Calculated properties

r²SCAN+rVV10 gives a vacuum-separated HfO2 (111) slab containing 5 cation planes and constructed from the non-centrosymmetric orthorhombic structure (space group Pca2_1) (polar along c, 1 × (2 N in place of 3 O) on each face of the 45 Å² cell) (remark: not checked against measurements) a cation interlayer relaxation Δd_1,2 vs. bulk (counted from the P+ surface) of -3.4 %, a cation interlayer relaxation Δd_2,3 vs. bulk (counted from the P+ surface) of 1.9 % and a cation interlayer relaxation Δd_4,5 vs. bulk (counted from the P+ surface) of -2.9 %.
r²SCAN+rVV10 gives the reaction Mg-O + HF → Mg-F + H-O of one molecule with one Mg-O bond in amorphous CaMgSi2O6 (at one 1.92 Å bond picked for a low transition state, with the attacked Mg bonded to 5 O, and the leaving O to 1 Si, 1 Mg and 1 Ca at angles of 119° and 131° to the bond) (remark: a learned potential made the glass; other bonds change too; the molecule falls apart with no barrier; the attacked bond doesn't fully break) a ΔE_ZPE for the reaction (starting from the free gas and the empty glass) of 0.10 eV.
LAK on r²SCAN geometries predicts that a Ga atom (neighbours O at 1.81, 1.85, 1.86 and 1.86 Å; nearest metal Ga at 2.76 Å; 4.61 Å from the defect) at an O vacancy holding one H (charge 0; as H on metal; the missing O was bonded to 3 Ga; nearest metals Ga at 1.7 Å, Ga at 2.5 Å, Ga at 2.7 Å, Ga at 3.2 Å and Ga at 3.7 Å) in amorphous Ga2O3 (remark: a learned potential made the glass; this form is never the stable one in HSE06) has a N_s↑ − N_s↓ in the atom's PAW sphere of 0.002 electrons, a p-electron spin moment of the atom within its PAW sphere of 0.002 electrons and a d contribution to the atomic spin moment inside the PAW sphere of 0.001 electrons.
r²SCAN+rVV10 predicts that a C atom (bonded to 3 H and N; one of 3 alike) of intact adsorbed NMe3 on clean Co(0001) surface (1.19 nm⁻² coverage) has a length of the shortest carbon–hydrogen bond of 1.09 Å, a length of the longest carbon–hydrogen bond of 1.10 Å, a bond distance R(C–N) of 1.47 Å and a perpendicular height above the outermost heavy atom of the adsorbate-free substrate of 3.0 Å.
RPBE + transition-state theory with a kT/h prefactor predicts that the oxygen vacancy near the interface between a HfO2/SiO2 stack and Si0.75Ge0.25(001) strained to the silicon lattice (2.6 Å into the amorphous SiO2 from interface 1, the upper (001) face of Si0.75Ge0.25 against SiO2, total charge 0, reaction: among the atoms of Si-Si + HF, a step that breaks F-H and forms Hf-O, O-Hf, Si-H and Si-F) (remark: one path at one site in one model; a more direct path may be much lower; not checked against measurements) has a log10 of the ZPE-corrected reverse rate constant in s⁻¹ at 125 °C of -38.6 and a log10 of the ZPE-corrected reverse rate constant in s⁻¹ at 400 °C of -17.3.
r²SCAN+rVV10 predicts that the band of the skeletal bend at CH bonded to two C and Hf (mixed with the bend of CH bonded to two C and Hf; skeletal bend at Hf bonded to 11 C and O; the higher in wavenumber of 2 such; 4 modes per cell) at the reacting site after the step O-H* + HfCp2Me2 → O-Hf(C5H5)2Me* + CH4 on alpha-cristobalite SiO2 (101) surface carrying 4.9 × 10¹⁴ single silanols/cm² (1.6 nm² surface cell) (remark: such values missed their lab check in r2SCAN+rVV10; the product may have lower forms) has an ω_harm (lowest mode of the band) of 857 1/cm and a highest harmonic frequency in the band of 864 1/cm.
PBEsol predicts that the band of the Ga-O stretch of OH bonded to Ga (one mode per cell) at the reacting site before the step O-SiH2(NEt2)* + H2O → O-SiH2(OH)* + HNEt2 (earlier: SiH2(NEt2)2 binds at O-H and loses NEt2 as HNEt2) on amorphous InGaZnO4 with 6.9 OH per nm² (1.2 nm² cell) (remark: such values missed their lab check in r2SCAN+rVV10; one small patch, and a learned potential made the glass) has a band position (harmonic approximation) of 587 1/cm.
r2SCAN predicts that polar o-HfO2 co-doped on the cation sublattice with Ca (3.12%) and Mo (3.12%) (stress-free, one Hf30CaMoO64 SQS, monodomain, 1 = long axis, 3 = polarization direction with fluorite as the nonpolar reference) (remark: not checked against measurements) has a piezoelectric coefficient d33 of -1.6 pm/V, a piezoelectric coefficient d31 of -6.6 pm/V, a piezoelectric coefficient d32 of -1.8 pm/V, a piezoelectric coefficient d15 of -4.5 pm/V, a piezoelectric coefficient d24 of 7.2 pm/V and an effective piezoelectric coefficient d33,f of a clamped film along c of -3.72 pm/V.
RPBE//r²SCAN+rVV10 gives the etch step *OH + *OH → *O + H2O(g) (H2O forming from OH and a neighbouring OH; once the site has reacted with 2 HF) on adsorbate-free hexagonal La2O3(0001) (cell area 1.20 nm²) (remark: not checked against measurements; a higher saddle may lie on the way; other bonds change too; the initial surface may have a lower form; the saddle covers only a later part of the step; the saddle covers only part of the step) an E(TS) − E(adsorbed products) of 0.38 eV.
binary-encounter-Bethe (BEB) theory on Hartree-Fock orbitals with an ωB97M-V threshold gives gaseous MnMe(CO)3 (name: tricarbonyl(methyl)manganese) (remark: not checked against measurements; a ground state's spin is unsure) an electron-impact total ionization cross section (TICS) at 10 eV of 0.181 Å².
RPBE gives Mg_Ir at the Σ3 (111)[1-10] STGB in CsCl-type IrAl (solute coverage of one atom per 0.62 nm²) (remark: not checked against measurements) an energy change on moving the solute from a substitutional site in bulk IrAl to the most stable segregation site of -0.81 eV.
HSE06-D3(BJ)//r²SCAN+rVV10 predicts that the etch step (*Si)SiF3 + Cl2(g) → *SiCl + SiClF3(g) (Cl2 breaking the last Si-Si back bond; once the site has reacted with 2 F2) on Si(111), with one F on each top Si atom (1.15 nm² cell) (remark: an adsorbed atom starts beneath the surface; its k-points omit Γ, so the gap may be too wide) has a calculated E_gap (thin slab, incl. surface states, before reaction) of 1.94 eV, an E_HOMO − E_vac of the slab before reaction of -7.43 eV and a slab LUMO energy vs. vacuum before the reaction step of -5.49 eV.
PBEsol on HSE06 geometries gives a Cl–vacancy defect pair (Cl_{O}–V_{O}) in monoclinic ZrO2 (space group P21/c) (charge 0, spin 1/2, on the O site with 3 Zr at a mean 2.09 Å and the O site with 3 Zr at a mean 2.09 Å, about C1 symmetry, nucleus: Zr with 5 O at 2.11 to 2.34 Å and 1 Cl at 2.42 Å, with the most spin) (remark: hardly checked against measurements for such a metal; the orbital term is left out, and may be large; the isotropic part lacks core polarization) a ⁹¹Zr dipolar hyperfine term T (A∥ = a_iso + 2T) of 10.3 MHz.
HISS predicts that aluminum on the hafnium site near the interface of a-HfO2 on a-SiO2 (0.2 Å into the amorphous HfO2 from interface 2, at a site bonded to 7 O, Fermi level at the VBM of amorphous HfO2, against fcc Al and hcp Hf) (remark: one site in one model; not converged with the cell's size; a hybrid's energy for a metal is a doubtful reference; not checked against measurements) has a ΔE_f, charge state 0 of 4.56 eV and a ΔE_f, charge state -1 of 5.73 eV.
r2SCAN gives an O atom (bonded to 1 In and 2 Ga at 1.84 to 2.15 Å) in amorphous In-Ga-O with In:Ga = 1:5 (quenched, defect-free, sample ID 6) (remark: such values missed their lab check; a learned potential made the glass) a ¹⁷O C_Q of 5.74 MHz and a quadrupole asymmetry parameter η of 0.48.
transition-state theory on RPBE with r²SCAN+rVV10's prefactor gives a single Au atom adsorbed at the B step edge (triangular microfacet) of Ag(111) (remark: the same calculation in r2SCAN+rVV10 missed its lab check on barriers; the prefactor is assumed, and may be tenfold off) a rate constant k(25 °C) per path for descent of the step by the exchange mechanism of 9.8e+08 s⁻¹, a rate constant k(100 °C) per path for descent of the step by the exchange mechanism of 4.1e+09 s⁻¹, a rate constant k(250 °C) per path for descent of the step by the exchange mechanism of 2.1e+10 s⁻¹ and a rate constant k(400 °C) per path for descent of the step by the exchange mechanism of 5.1e+10 s⁻¹.